Simulation summary

| crystal | system | theory | remark | peak cross-section of the O K-edge absorption (the only peak) [Mb] |
|---|---|---|---|---|
| amorphous InGaZnO4 (cooled at 3 K/ps) | O atom (of a hydroxyl; neighbours In at 2.22 Å (which has 6 O), In at 2.25 Å (6 O), Zn at 2.32 Å (5 O); H at 0.976 Å; 0.98 Å from the defect) at interstitial H (charge +1; as a hydroxyl; nearest metals Zn at 2.3 Å, In at 2.7 Å, In at 2.7 Å, In at 2.8 Å and Zn at 3.0 Å), 1 eV broadening, energy scale calibrated to ZnO's measured peak | r2SCAN with half a core hole | not checked against measurements; a learned potential made the glass | 1.42 |